DFT results

Q: What does GGA-PBE give for a S-for-N substitution (site 4 of 5) in Sc2In2GaN5 (No. 8) (site fraction 1/15) (remark: doubtful: it includes the strain energy of another functional's geometry)?
A: The energy of substitution is 1.3 eV.

Q: What does r²SCAN give for a Sn-for-In substitution (site 2 of 5) in In5Al3P4As4 (No. 1) (site fraction 1/10) (remark: doubtful)?
A: The energy of substitution is 1.4 eV.

Q: What does PBE+D3(BJ) give for Fe substituting for Al in In2AlGaSSe3 (P3m1) (1 in 4)?
A: The energy of substitution is 1.7 eV.

Task: estimate the revTPSS result for Ge substituting for Si (site 1 of 4) in ZrTi2PtSi4 (Pm) (1 in 16) (remark: doubtful: it includes the strain energy of another functional's geometry).
Answer: energy of substitution 0.6 eV

Task: estimate the r2SCAN+rVV10 result for I substituting for Te in BiSbSe2Te (R3m) (1 in 7) (remark: doubtful: it includes the strain energy of another functional's geometry).
Answer: energy of substitution 0.0 eV

Q: What does PET-OMAD-S (machine-learned potential) give for Si substituting for Sb in zinc-blende InSb (F-43m) (1 in 16)?
A: The energy of substitution is 1.0 eV.

Q: What does GGA-PBEsol give for a Sn-for-Al substitution in AlGa3As4 (No. 221) (site fraction 1/4)?
A: The energy of substitution is 0.4 eV.

Task: estimate the DFT-LDA result for a Si-for-As substitution (site 4 of 5) in Ga3Al2As5 (No. 8) (site fraction 1/15) (remark: doubtful: it includes the strain energy of another functional's geometry).
Answer: energy of substitution 1.4 eV

Q: What does SevenNet-0+D3(BJ) (machine-learned potential) give for a Sc-for-In substitution in InGa3Al2N6 (No. 115) (site fraction 1/4)?
A: The energy of substitution is -3.5 eV.

Task: estimate the GGA-PBEsol result for a P-for-Si substitution (site 2 of 3) in GeSi3 (No. 25) (in-plane biaxial strain of +1%, (100) orientation (pseudocubic {110}), 1-in-24 substitution) (remark: doubtful).
Answer: energy of substitution 0.3 eV

Q: What does GGA-PBEsol give for a Si-for-Ga substitution in ScIn2GaO6 (No. 146) (site fraction 1/4)?
A: The energy of substitution is -0.9 eV.

Task: estimate the rSCAN result for a Ga-for-Al substitution in ScAlO3 (No. 155) (site fraction 1/8) (remark: doubtful: it includes the strain energy of another functional's geometry).
Answer: energy of substitution 3.0 eV